First-principles data

r2SCAN+rVV10 predicts that Sr5Ti4O13:La,Al (RP structure, 1 La_Sr and 1 Al_Ti per 2 f.u.) (relaxed to zero stress, lowest-energy configuration sampled, SG C2) (remark: not checked against measurements) has an ECoN(La) of 11.1, a largest La displacement magnitude u_max from ideal positions of 0.13 Å, an average bond length at the Ti sites of 1.949 Å, a shortest bond distance involving titanium of 1.884 Å, an ECoN(Ti) of 6 and a largest Ti displacement magnitude u_max from ideal positions of 0.07 Å.
binary-encounter-Bethe (BEB) theory on G0W0 levels//ωB97X-D3(BJ) predicts that gaseous Ir(C2H4)(CO) (name: carbonyl(ethylene)iridium) (remark: not checked against measurements) has a total EI cross section (8 eV) of 0.0346 Å², a total EI cross section (10 eV) of 0.874 Å², a total EI cross section (12 eV) of 2.16 Å², a total EI cross section (15 eV) of 4.12 Å², a total EI cross section (20 eV) of 7.52 Å² and a total EI cross section (30 eV) of 12.3 Å².
HSE06//r2SCAN+rVV10 predicts that the removal of one surface atom as GaF3(g) on GaN(10-10):NH2,H (one NH2 per top Ga, one H per top N) with 6.1 NH2 nm⁻² → F (0.99 nm² surface cell) (remark: not checked against measurements; an upper bound) has an E_rem, lowest value among the sites found, any ligands sourced from the surface of 6.50 eV.
r2SCAN predicts that the 11 non-hydroxyl O atoms (those within 4 Å of the defect) at interstitial H (charge +1; as a hydroxyl; nearest metals In at 2.6 Å, In at 2.8 Å, In at 2.9 Å, In at 2.9 Å and In at 3.1 Å) in a-In-Zn-O (cation ratio In:Zn = 5:1) (remark: not checked against measurements; a learned potential made the glass; without the cell's charged background, about 0.2 eV higher per unit of positive charge) has a mean O 1s binding energy shift in the initial-state approximation, relative to the same atoms without the defect of 0.03 eV.